{"formula": "double perovskite Ba2ScNbO6", "sg": "Fm-3m", "xc": "r2SCAN", "formation energy from the elements [eV per atom]": -3.4}